Sc6Te2Se in C2/m, no. 12, V_Sc[0] defect (next to 2 Se), 27-atom supercell
functional: r²SCAN-L
density of states within about 0.4 eV of the Fermi energy: 0.863 states/eV per atom

Ga3BN2As2 in Cm, no. 8, V_Ga[0] defect (site 3 of 3), 32-atom supercell
functional: DFT (PBEsol)
density of states within about 0.4 eV of the Fermi energy: 0.120 states/eV per atom

TaIr5Al4 in P4/mmm, Nb substituting for Ta, 1 in 4
functional: DFT (PBEsol)
density of states within about 0.4 eV of the Fermi energy: 0.213 states/eV per atom

Ga3Co2Mn in P4/mmm, no. 123, V_Co[0] defect, 24-atom supercell
functional: DFT (PBEsol)
density of states within about 0.4 eV of the Fermi energy: 0.553 states/eV per atom
spin polarisation near the Fermi level: -8.62 %
total spin magnetic moment of the cell: 9.642 Bohr magnetons
maximum site-projected spin moment: 2.434 Bohr magnetons

AuK2Br4 in P4/mmm, no. 123
functional: r²SCAN+D4
density of states within about 0.4 eV of the Fermi energy: 0.305 states/eV per atom

Ta2Ge in I4/mcm, no. 140, Sn_Ge defect, x_Sn = 12.5%
functional: DFT (PBEsol)
density of states within about 0.4 eV of the Fermi energy: 0.614 states/eV per atom

Au13Ag3 in Amm2, Cu substituting for Ag (next to 2 Ag and 10 Au), 1 in 6
functional: r²SCAN+SOC
remark: doubtful
density of states within about 0.4 eV of the Fermi energy: 0.270 states/eV per atom

YbCsS2 in P6_3/mmc, no. 194, Se_S defect, substitution level 1/16
functional: hybrid DFT (HSE06)
density of states within about 0.4 eV of the Fermi energy: 0.600 states/eV per atom